Computed values

crystal & symmetry & case & functional & remark & near-Fermi-level density of states (DOS, window half-width ≈ 0.2 eV) [states/eV per atom] \\
\hline
N3 Ta2 V1 & P-6, No. 174 & +1.6% uniaxial strain along [1-100] & PBEsol & doubtful & 0.191 \\
Mo1 Re1 S4 & Pm, No. 6 & - & r2SCAN+D3(BJ) & - & 0.498 \\